{"compound": "amorphous indium zinc oxide with an atomic In:Zn ratio of 1:3", "system": "O atom (bonded to 2 In and 2 Zn; to 2 In and 1 Zn without the defect; 3.79 Å from the defect) at an O vacancy with one H 3.7 Å away (charge -1; as H on metal; the missing O was bonded to 4 Zn; the metals nearest to the vacant site are Zn at 1.3 Å, Zn at 1.7 Å, Zn at 1.7 Å, Zn at 2.8 Å and In at 3.3 Å)", "method": "r2SCAN", "remark": "not checked against measurements; a learned potential made the glass; it may ionize in a larger cell; metals trap two of the electrons, and in HSE06 such forms are almost never as stable as charge +1; includes a lasting rearrangement of the glass; without the cell's charged background, about 0.2 eV higher per unit of positive charge; with the core hole its sign may differ", "initial-state O 1s binding-energy shift (relative to its element's mean in the defect-free film) [eV]": -0.30, "initial-state O 1s binding-energy shift (relative to the same atom without the defect) [eV]": -0.07}
{"compound": "SiCl4 adsorbed on Si-terminated PtSi(011) (axes b < a < c) precovered with 3.8 CH3 per nm²", "system": "1.58 nm² cell", "method": "rev-vdW-DF2", "net Bader charge on the adsorbate [e]": -0.04, "work function change on adsorption [eV]": 0.06, "highest harmonic wavenumber of the adsorbate [cm-1]": 586}
{"compound": "hexagonal La₂O₃", "space_group": "P-3m1", "system": "F-Si pair (F_{O}–Si_{La}), charge +1, spin 1/2, on the O site with 6 La at a mean 2.73 Å, about C1 symmetry, nucleus: La with 6 O at 2.33 to 2.83 Å and 1 F at 2.73 Å, with the most spin", "method": "HSE06", "remark": "hardly checked against measurements for such a metal; this charge is never the stable one; the cell is far too small for this state; the orbital term is left out, and may be large; the isotropic part lacks core polarization", "principal ¹³⁹La hyperfine value (smallest in size) [MHz]": 53.3, "principal ¹³⁹La hyperfine value (middle in size) [MHz]": 54.9, "principal ¹³⁹La hyperfine value (largest in size) [MHz]": 89.6}
{"compound": "TiC(110)/Pca2_1-Hf₀.₅Zr₀.₅O₂(001)/TiC(110) heterostructure under short-circuit boundary conditions", "system": "8 cation planes thick, ordered alloy, rock-salt TiC strained to fit the film, single domain, polarization counted from cubic fluorite, at the interface that the polarization points away from", "method": "r2SCAN+rVV10", "remark": "not checked against measurements; an electrode reconstructed; an interface reacted; the film reconstructed here", "areal density of contacts from the film's Zr to the electrode's Ti [per nm²]": 11.4, "shortest length of contacts from the film's Zr to the electrode's Ti [Å]": 2.90, "mean length of contacts from the film's Zr to the electrode's Ti [Å]": 3.32, "areal density of contacts from the film's Hf to the electrode's Ti [per nm²]": 12.6, "shortest length of contacts from the film's Hf to the electrode's Ti [Å]": 2.97, "mean length of contacts from the film's Hf to the electrode's Ti [Å]": 3.40}